compound & space group & case & method & result \\
\hline
LiLaTi2O6 & Pmmm & element: Li & r2SCAN & average Li insertion potential 0.98 V \\
LuInS3 & P6_3mc & - & r2SCAN+rVV10 & density 5.21 g/cm^3; energy relative to competing phases 46 meV per atom; cohesive energy of the solid 4.80 eV/atom \\
KCoVO4 & I-4 & - & r2SCAN+U & smaller of the donor d-orbital contribution to the VBM and the acceptor d-orbital contribution to the CBM 56 % \\
Hf2Co2In & Cmmm & - & r2SCAN & largest site-resolved magnetic moment 0.87 μ_B; μ0M 0.00 T; modulus of the electron spin polarization P(EF) 0.0 %; FM stabilisation energy against the most favourable competing order -23 meV per magnetic atom \\